La$_3$CoSn [Pm$\bar{3}$m, cubic] (ε$_{biax}$ = -0.8% in the (111) plane) was studied in SevenNet-l3i5 (machine-learned potential), where its lowest optical phonon frequency at Γ (imaginary shown as negative) equals 36.55 cm^-1.
HfTaNbAl$_9$ [Fmm2, orthorhombic] was studied in r2SCAN, where its density of states within about 0.4 eV of the Fermi energy equals 0.230 states/eV per atom.
Within DD-r²SCANH, Mg$_2$CdZn$_3$O$_6$ [P3m1, trigonal] is found to have a theoretical energy band gap of 4.02 eV.
Within r2SCAN, Ba$_2$Sr$_4$ZrO$_8$ [I4/mmm, tetragonal] is found to have a conduction-band effective mass of 0.57 m_e.
Within SCAN, Ti$_2$CO [P$\bar{3}$m1, trigonal] is found to have an E$_{form}$ of -1.86 eV/atom.
Within r2SCAN, Bi$_4$Te$_3$O$_4$ [Amm2, orthorhombic] (remark: without LO-TO splitting) is found to have a highest-frequency Γ mode without LO–TO splitting of 371 cm^-1.
Within r²SCAN+D3(BJ)-ATM, Sr2Se3S3 [P1] (remark: doubtful: it includes the strain energy of another functional's geometry) is found to have an enthalpy of mixing ΔH$_{mix}$ from the Pc end members SrSe$_3$ and SrS$_3$ of 0.653 meV per atom.
Cu$_3$P$_2$ [P$\bar{4}$m2, tetragonal] was studied in r2SCAN, where its E$_{form}$ equals 0.05 eV/atom.